When GaB4As3PSb (space group P1) is calculated with hybrid DFT (HSE06), the computed electronic band gap is 1.53 eV.
When CsUZrTe5 (space group Pmma) is calculated with HISS, the computed electronic band gap is 0.00 eV.
When Lu2O3 (space group Cmcm) (biaxially strained by -3% in the (010) plane) is calculated with DFT (PBEsol), the computed electronic band gap is 2.11 eV. As measured, unstrained Lu2O3 (cubic, Ia-3) has a band gap of 5.8 eV.
When Sn2OF2 (space group P42/nmc) is calculated with PBE0@PBE, the computed electronic band gap is 3.48 eV.
We ran DFT (LDA) on C2H6Cd (space group P2_1/c) and found that its computed electronic band gap is 3.75 eV.
We ran hybrid DFT (HSE06) on Mg2SnO4 (space group C2/m) and found that its computed electronic band gap is 4.14 eV.
We ran mBJ on PbRuO3 (space group P2_1/m) and found that its computed electronic band gap is 0.70 eV.
When YbNiIn2 (space group Cmcm) (-3% uniaxial strain along [010], other dimensions held) is calculated with DFT (r2SCAN), the computed electronic band gap is 0.00 eV.
We ran DFT (r2SCAN) on Ag5In4 (space group Immm) (using the Ag5Al4 cell parameters) and found that its computed electronic band gap is 0.00 eV.
We ran hybrid DFT (HSE06) on CrNi3Te4 (space group R3m) (spins 120° spiral) and found that its computed electronic band gap is 0.00 eV.
When AgTe2O5 (space group C2/c) is calculated with HSE06+D3(BJ), the computed electronic band gap is 0.00 eV.
We ran GW (G0W0 from r2SCAN) on Pb2ZrSnO6 (space group Pmm2) (biaxially strained by +1% in the (001) plane) (remark: doubtful: the step to a band edge, which was taken from another method's bands, may not hold here) and found that its computed electronic band gap is 3.47 eV.
We ran MGGAC on Au2CuIn (space group P4/mmm) and found that its computed electronic band gap is 0.00 eV.
We ran PBEsol+DMFT on La2Ni3ZnSb4 (space group P-4m2) (+0.5% uniaxial strain parallel to [110]) and found that its computed electronic band gap is 0.00 eV.
We ran HSEsol on TiV2NbO8 (space group C222) and found that its computed electronic band gap is 0.00 eV.
When orthorhombic Bi2Se3 (space group Pnma) is calculated with GW (G0W0 from r2SCAN), the computed electronic band gap is 1.46 eV. Measurements on Bi2Se3 (tetradymite, R-3m) find a band gap of 0.27 eV (298 K).